Ga2GeS in I-42d, No. 122, holes; r2SCAN with spin–orbit coupling (remark: The undoped crystal's own electrons and holes change the coefficient by 10 μV/K or more up to 10¹⁸ per cm³ at 900 K, and the second set's often at heavier doping and lower temperature too. Those values hang on the gap, and on giving electrons and holes the same relaxation time. r2SCAN usually makes a gap too narrow. HSE06 gives these bands a gap of 1.54 eV); (PF/τ)_max (300 K) 28 ×10¹⁰ W/(m K² s); (PF/τ)_max (600 K) 65 ×10¹⁰ W/(m K² s); (PF/τ)_max (900 K) 93 ×10¹⁰ W/(m K² s)
K2PtH4 in P42/mnm, holes; r2SCAN with spin–orbit coupling (remark: The holes are so heavy that they may hop rather than move in bands, which the calculation assumes); (PF/τ)_max (300 K) 4.0 ×10¹⁰ W/(m K² s); (PF/τ)_max (600 K) 2.8 ×10¹⁰ W/(m K² s); (PF/τ)_max (900 K) 2.1 ×10¹⁰ W/(m K² s)